formula & system & theory & remark & result \\
\hline
AlN (wurtzite), Zn content 16.7% and Hf content 16.7% of cation sites & (0001) layer biaxially strained by -1%, one Al32Zn8Hf8N48 quasirandom cell, no configurational averaging & DFT-PBEsol & not checked against measurements & ε11^S (static, ⊥ c) 9.98; ε33^S (static) 13.36 \\
AlN (wurtzite), Li content 4.17% and Ti content 8.33% of cation sites & unstressed, disorder represented by a single Al42Ti4Li2N48 quasirandom cell & r2SCAN+rVV10 & - & ε11^S (static, ⊥ c) 8.56; ε33^S (static) 10.51 \\
GaN (wurtzite), Sr content 12.5% and Ge content 12.5% of cation sites & unstressed, disorder represented by a single Ga36Sr6Ge6N48 quasirandom cell & r2SCAN+rVV10 & not checked against measurements & ε11^S (static, ⊥ c) 11.10; ε33^S (static) 11.89 \\
wurtzite Al0.75Sc0.25N with La on 8.33% of the cation sites & (0001) film at 0% biaxial strain, one quasi-random Al32Sc12La4N48 cell & r2SCAN+rVV10 & not checked against measurements & ε11^S (static, ⊥ c) 10.83; ε33^S (static) 14.72 \\
hexagonal wurtzite Al0.75Sc0.25N with a cation-site Hf fraction of 8.33% and an anion-site C fraction of 8.33% & unstressed, disorder represented by a single Al32Sc12Hf4C4N44 quasirandom cell & r2SCAN+rVV10 & - & ε11^S (static, ⊥ c) 9.89; ε33^S (static) 15.58 \\
wurtzite AlN doped with 8.33% La on the cation sites & (0001) layer biaxially strained by -3%, one Al44La4N48 quasirandom cell, no configurational averaging & DFT (LDA) & not checked against measurements & ε11^S (static, ⊥ c) 9.59; ε33^S (static) 11.49 \\
GaN (wurtzite), Ca content 4.17% and Ti content 4.17% of cation sites & unstressed, disorder represented by a single Ga44Ca2Ti2N48 quasirandom cell & DFT-r2SCAN & not checked against measurements & ε11^S (static, ⊥ c) 10.11; ε33^S (static) 11.34 \\
wurtzite BeO doped with 41.7% Mg on the cation sites & unstressed, disorder represented by a single Be28Mg20O48 quasirandom cell & DFT (LDA) & not checked against measurements & ε11^S (static, ⊥ c) 8.31; ε33^S (static) 9.32; ion-clamped dielectric constant perpendicular to c 3.08; high-frequency relative permittivity ε∞ along c 3.13 \\
wurtzite Al0.75Sc0.25N doped with 16.7% Ga on the cation sites & (0001) layer biaxially strained by +3%, one Al28Sc12Ga8N48 quasirandom cell, no configurational averaging & r2SCAN+rVV10 & not checked against measurements & ε11^S (static, ⊥ c) 9.93; ε33^S (static) 14.06 \\
hexagonal wurtzite AlN with a cation-site Si fraction of 8.33% and an anion-site C fraction of 8.33% & unstressed, disorder represented by a single Al44Si4C4N44 quasirandom cell & DFT (LDA) & - & ε11^S (static, ⊥ c) 8.41; ε33^S (static) 10.07 \\
wurtzite GaN with Lu on 33.3% of the cation sites & (0001) film at +1% biaxial strain, one quasi-random Ga32Lu16N48 cell & DFT-PBEsol & not checked against measurements & ε11^S (static, ⊥ c) 11.28; ε33^S (static) 14.41 \\
GaN (wurtzite), Ca content 16.7% and Hf content 16.7% of cation sites & (0001) layer biaxially strained by -2%, one Ga32Ca8Hf8N48 quasirandom cell, no configurational averaging & DFT (LDA) & not checked against measurements & ε11^S (static, ⊥ c) 11.14; ε33^S (static) 12.77 \\
wurtzite AlN doped with 33.3% Gd on the cation sites & (0001) layer biaxially strained by -3%, one Al32Gd16N48 quasirandom cell, no configurational averaging & DFT-r2SCAN & not checked against measurements & ε11^S (static, ⊥ c) 11.04; ε33^S (static) 12.55 \\
wurtzite GaN doped with 25% B on the cation sites & unstressed, disorder represented by a single Ga36B12N48 quasirandom cell & DFT-HSE06 & not checked against measurements & ε11^S (static, ⊥ c) 9.62; ε33^S (static) 11.63 \\
Al0.67Sc0.33N (wurtzite), Ca content 4.17% and Ti content 4.17% of cation sites & unstressed, disorder represented by a single Al28Sc16Ti2Ca2N48 quasirandom cell & DFT-r2SCAN & - & ε11^S (static, ⊥ c) 9.99; ε33^S (static) 13.68 \\
wurtzite Al0.67Sc0.33N doped with 8.33% La on the cation sites & (0001) layer biaxially strained by -3%, one Al28Sc16La4N48 quasirandom cell, no configurational averaging & DFT-PBEsol & not checked against measurements & ε11^S (static, ⊥ c) 12.01; ε33^S (static) 14.80 \\
Ga-doped wurtzite ZnO with Ga on 8.33% of cation sites and charge-compensating vacancies on 4.17% of cation sites & unstressed, disorder represented by a single Zn42Ga4O48 quasirandom cell & DFT (LDA) & not checked against measurements & ε11^S (static, ⊥ c) 9.28; ε33^S (static) 10.46 \\
AlN (wurtzite), In content 12.5% and Gd content 12.5% of cation sites & unstressed, disorder represented by a single Al36In6Gd6N48 quasirandom cell & r2SCAN+rVV10 & - & ε11^S (static, ⊥ c) 9.47; ε33^S (static) 11.46 \\
In-doped wurtzite Zn0.67Mg0.33O with In on 8.33% of cation sites and charge-compensating vacancies on 4.17% of cation sites & unstressed, disorder represented by a single Zn26Mg16In4O48 quasirandom cell & DFT-r2SCAN & not checked against measurements & ε11^S (static, ⊥ c) 7.44; ε33^S (static) 11.40 \\
wurtzite Al0.75Sc0.25N doped with 8.33% B on the cation sites & (0001) layer biaxially strained by +2%, one Al32Sc12B4N48 quasirandom cell, no configurational averaging & DFT-r2SCAN & not checked against measurements & ε11^S (static, ⊥ c) 9.95; ε33^S (static) 13.39 \\
AlN (wurtzite), Sr content 4.17% and Ge content 4.17% of cation sites & unstressed, disorder represented by a single Al44Sr2Ge2N48 quasirandom cell & r2SCAN+rVV10 & - & ε11^S (static, ⊥ c) 8.22; ε33^S (static) 10.26 \\
wurtzite ZnO doped with 25% Cd on the cation sites & (0001) layer biaxially strained by -1%, one Zn36Cd12O48 quasirandom cell, no configurational averaging & DFT-r2SCAN & not checked against measurements & ε11^S (static, ⊥ c) 9.61; ε33^S (static) 10.45 \\
AlN (wurtzite), Mg content 16.7% and Ta content 8.33% of cation sites & (0001) layer biaxially strained by +3%, one Al36Mg8Ta4N48 quasirandom cell, no configurational averaging & DFT-r2SCAN & not checked against measurements & ε11^S (static, ⊥ c) 9.10; ε33^S (static) 11.54 \\
Si-doped wurtzite Al0.67Sc0.33N with Si on 6.25% of cation sites and charge-compensating vacancies on 2.08% of cation sites & unstressed, disorder represented by a single Al28Sc16Si3N48 quasirandom cell & DFT-PBEsol & - & ε11^S (static, ⊥ c) 10.28; ε33^S (static) 14.08 \\
ZnO (wurtzite), Na content 4.17% and Sc content 4.17% of cation sites & unstressed, disorder represented by a single Zn44Na2Sc2O48 quasirandom cell & r2SCAN+rVV10 & not checked against measurements & ε11^S (static, ⊥ c) 8.52; ε33^S (static) 9.68 \\
B-doped wurtzite AlN with B on 8.33% of cation sites, filling adjacent (0001) planes one after another & variable-cell relaxation to zero stress, Al44B4N48 supercell & DFT-r2SCAN & - & ε11^S (static, ⊥ c) 8.46; ε33^S (static) 9.42 \\
wurtzite AlN doped with 8.33% In on the cation sites, with the dopants aligned in continuous columns along the c axis & variable-cell relaxation to zero stress, Al44In4N48 supercell & DFT-PBEsol & - & ε11^S (static, ⊥ c) 8.60; ε33^S (static) 10.12 \\
GaN (wurtzite), Ca content 25% and Ta content 12.5% of cation sites & unstressed, disorder represented by a single Ga30Ca12Ta6N48 quasirandom cell & DFT-PBEsol & not checked against measurements & ε11^S (static, ⊥ c) 12.67; ε33^S (static) 14.99 \\
wurtzite Al0.67Sc0.33N with Y on 16.7% of the cation sites & (0001) film at -2% biaxial strain, one quasi-random Al24Sc16Y8N48 cell & DFT-r2SCAN & not checked against measurements & ε11^S (static, ⊥ c) 10.51; ε33^S (static) 13.95 \\
wurtzite AlN doped with 8.33% Gd on the cation sites & (0001) layer biaxially strained by +3%, one Al44Gd4N48 quasirandom cell, no configurational averaging & DFT (LDA) & not checked against measurements & ε11^S (static, ⊥ c) 9.46; ε33^S (static) 11.73 \\
wurtzite ZnO doped with 66.7% Mg on the cation sites & (0001) layer biaxially strained by -2%, one Mg32Zn16O48 quasirandom cell, no configurational averaging & r2SCAN+rVV10 & not checked against measurements & ε11^S (static, ⊥ c) 6.03; ε33^S (static) 6.82 \\
AlN (wurtzite), Mg content 4.17% and Ta content 2.08% of cation sites & unstressed, disorder represented by a single Al45Mg2TaN48 quasirandom cell & DFT-HSE06 & - & ε11^S (static, ⊥ c) 7.93; ε33^S (static) 9.59 \\